Simulation summary

When cleavage of chlorine from surface-bound WOCl3, with WOCl2 and Cl both staying adsorbed, on tetragonal WSi2(112) terminated by silicon is calculated with harmonic transition-state theory on r2SCAN+rVV10//rev-vdW-DF2 (remark: the same calculation in rev-vdW-DF2 missed its lab check on barriers; the surface itself rearranges), the log10(k1/s⁻¹), forward step, T = 200 °C is 13.0, the log10(k1/s⁻¹), forward step, T = 300 °C is 13.1 and the log10(k1/s⁻¹), forward step, T = 400 °C is 13.1.
When CH3CHCH2* → CH2CHCH2* + H* on Cu(111) is calculated with harmonic transition-state theory on r2SCAN+rVV10//rev-vdW-DF2 (remark: the same calculation in rev-vdW-DF2 missed its lab check on barriers), the log10(k1/s⁻¹), forward step, T = 200 °C is 4.0, the log10(k1/s⁻¹), forward step, T = 300 °C is 5.4, the log10(k1/s⁻¹), forward step, T = 400 °C is 6.4, the lg(k_rev/s⁻¹) at 300 °C, site-normalised, unit coverages is 6.4 and the log10 of the reactive sticking probability at 300 °C is -5.4.
We ran harmonic transition-state theory on RPBE//rev-vdW-DF2 on CH3C(CH2)C(C)CH2* → CH2C(C)C(CH2)CH2* + H* on Ru(10-15) and found that its log10(k1/s⁻¹), forward step, T = 200 °C is 4.4, its log10(k1/s⁻¹), forward step, T = 300 °C is 5.8, its log10(k1/s⁻¹), forward step, T = 400 °C is 6.9 and its lg(k_rev/s⁻¹) at 300 °C, site-normalised, unit coverages is 5.8.
When AlFI_ads → AlI_ads + F_ads on aluminum-terminated Al3Ti(110) is calculated with harmonic transition-state theory on RPBE//rev-vdW-DF2, the log10(k1/s⁻¹), forward step, T = 200 °C is 7.3, the log10(k1/s⁻¹), forward step, T = 300 °C is 8.3, the log10(k1/s⁻¹), forward step, T = 400 °C is 9.0 and the lg(k_rev/s⁻¹) at 300 °C, site-normalised, unit coverages is 11.6.
We ran harmonic transition-state theory on RPBE//rev-vdW-DF2 on the elementary step Ti(NH3)* → Ti(NH2)* + H* at the N/Ti-terminated (100) surface of TiN (remark: the barrier may be too low, as DFT didn't follow the whole path) and found that its log10(k1/s⁻¹), forward step, T = 200 °C is 9.9, its log10(k1/s⁻¹), forward step, T = 300 °C is 10.4, its log10(k1/s⁻¹), forward step, T = 400 °C is 10.8 and its lg(k_rev/s⁻¹) at 300 °C, site-normalised, unit coverages is 7.6.
When the surface reaction BH3_ads → BH2_ads + H_ads on Rh(111) with 23.8 × 10¹⁴ cm⁻² of preadsorbed B (cell cross-section 1.01 nm^2) is calculated with harmonic transition-state theory on r2SCAN+rVV10//rev-vdW-DF2 (remark: the same calculation in rev-vdW-DF2 missed its lab check on clean surfaces' barriers; the surface itself rearranges; the layer rearranges into a lower form than its reference; an adsorbed state may be short-lived; the layer has a lower arrangement that the search missed; counts from the reactant's rearranged layer; the top may be too high, as its layer is in a higher form than the reactant's; the slab's lower magnetic state isn't used), the log10(k1/s⁻¹), forward step, T = 200 °C is 11.4, the log10(k1/s⁻¹), forward step, T = 300 °C is 11.7, the log10(k1/s⁻¹), forward step, T = 400 °C is 11.9 and the lg(k_rev/s⁻¹) at 300 °C, site-normalised, unit coverages is 13.0.
We ran harmonic transition-state theory on RPBE//rev-vdW-DF2 on the reaction NiCl* → Ni* + Cl* on Al/Ni-terminated NiAl(110) precovered with 6.4 CH per nm² (cell cross-section 0.94 nm^2) (remark: the surface itself rearranges; the layer rearranges into a lower form than its reference; the layer has a lower arrangement that the search missed; counts from the reactant's rearranged layer) and found that its log10(k1/s⁻¹), forward step, T = 200 °C is 9.3, its log10(k1/s⁻¹), forward step, T = 300 °C is 9.8 and its log10(k1/s⁻¹), forward step, T = 400 °C is 10.2.
When the reaction Al(CH3CH(CH2)CH3)(N(CH3)2)* → Al(N(CH3)2)* + CH3CH(CH2)CH3* on Al-terminated γ-TiAl(110) is calculated with harmonic transition-state theory on optB88-vdW//rev-vdW-DF2 (remark: the same calculation in rev-vdW-DF2 missed its lab check on barriers), the log10(k1/s⁻¹), forward step, T = 200 °C is 3.9, the log10(k1/s⁻¹), forward step, T = 300 °C is 5.4, the log10(k1/s⁻¹), forward step, T = 400 °C is 6.5 and the lg(k_rev/s⁻¹) at 300 °C, site-normalised, unit coverages is 12.7.
We ran harmonic transition-state theory on rev-vdW-DF2 on the reaction WCl2* → WCl* + Cl* on W(110) (remark: this method missed its lab check on barriers) and found that its log10(k1/s⁻¹), forward step, T = 200 °C is 5.3, its log10(k1/s⁻¹), forward step, T = 300 °C is 6.7, its log10(k1/s⁻¹), forward step, T = 400 °C is 7.7 and its lg(k_rev/s⁻¹) at 300 °C, site-normalised, unit coverages is 6.9.
When AlH2* → AlH* + H* on Mo(110) is calculated with harmonic transition-state theory on r2SCAN+rVV10//rev-vdW-DF2 (remark: the same calculation in rev-vdW-DF2 missed its lab check on barriers; no saddle, as the path falls straight to the products), the log10(k1/s⁻¹), forward step, T = 200 °C is 13.0, the log10(k1/s⁻¹), forward step, T = 300 °C is 13.1, the log10(k1/s⁻¹), forward step, T = 400 °C is 13.1 and the lg(k_rev/s⁻¹) at 300 °C, site-normalised, unit coverages is 11.3.
We ran harmonic transition-state theory on r2SCAN+rVV10//rev-vdW-DF2 on Mo(NH3)Br3* → Mo(HBr)(NH2)Br2* on the Mo/N-terminated β-Mo2N(001) surface (remark: the same calculation in rev-vdW-DF2 missed its lab check on barriers; may include the slab's own magnetism; the barrier may be far too high, as the path may not begin at the reactant's lowest pose; only an estimate, as no saddle converged) and found that its log10(k1/s⁻¹), forward step, T = 200 °C is -4.0, its log10(k1/s⁻¹), forward step, T = 300 °C is -0.8 and its log10(k1/s⁻¹), forward step, T = 400 °C is 1.4.
We ran harmonic transition-state theory on optB88-vdW//rev-vdW-DF2 on the reaction CHCC* → CH* + C2* on Mo/Si-terminated tetragonal MoSi2(110) (remark: the same calculation in rev-vdW-DF2 missed its lab check on barriers; the saddle has no imaginary mode on a rigid slab; a much lower path may exist) and found that its log10(k1/s⁻¹), forward step, T = 200 °C is -2.1, its log10(k1/s⁻¹), forward step, T = 300 °C is 0.5, its log10(k1/s⁻¹), forward step, T = 400 °C is 2.2 and its lg(k_rev/s⁻¹) at 300 °C, site-normalised, unit coverages is -6.7.
When TaCl5_ads → TaCl4_ads + Cl_ads on silicon-terminated TaSi2(10-12) is calculated with harmonic transition-state theory on RPBE//rev-vdW-DF2, the log10(k1/s⁻¹), forward step, T = 200 °C is 10.6, the log10(k1/s⁻¹), forward step, T = 300 °C is 11.1, the log10(k1/s⁻¹), forward step, T = 400 °C is 11.4, the lg(k_rev/s⁻¹) at 300 °C, site-normalised, unit coverages is 6.6 and the log10 of the reactive sticking probability at 300 °C is -7.5.
We ran harmonic transition-state theory on optB88-vdW//rev-vdW-DF2 on the reaction Al(Me-amd)(CH3)2* → Al(Me-amd)(CH3)* + CH3* on Co(0001) (Me-amd: N,N'-dimethylacetamidinate) (remark: the same calculation in rev-vdW-DF2 missed its lab check on barriers; an earlier saddle may be higher; only an estimate, as no saddle converged) and found that its log10(k1/s⁻¹), forward step, T = 200 °C is 6.7, its log10(k1/s⁻¹), forward step, T = 300 °C is 7.6, its log10(k1/s⁻¹), forward step, T = 400 °C is 8.3, its lg(k_rev/s⁻¹) at 300 °C, site-normalised, unit coverages is 3.8 and its log10 of the reactive sticking probability at 300 °C is 0.0.
When CCN* dissociation into CN* and C* on Ir(211) is calculated with harmonic transition-state theory on RPBE//rev-vdW-DF2, the log10(k1/s⁻¹), forward step, T = 200 °C is 3.8, the log10(k1/s⁻¹), forward step, T = 300 °C is 5.4, the log10(k1/s⁻¹), forward step, T = 400 °C is 6.6 and the lg(k_rev/s⁻¹) at 300 °C, site-normalised, unit coverages is 1.3.
When the surface step SiCl3OC(CH3)(CHC(CH3)(O))* → acac* + SiCl3* on the Ni/Si-terminated NiSi(111) surface (acac: acetylacetonate) is calculated with harmonic transition-state theory on RPBE//rev-vdW-DF2 (remark: a lower, chelated state may have been missed; only an estimate, as no saddle converged), the log10(k1/s⁻¹), forward step, T = 200 °C is -1.4, the log10(k1/s⁻¹), forward step, T = 300 °C is 1.1 and the log10(k1/s⁻¹), forward step, T = 400 °C is 2.8.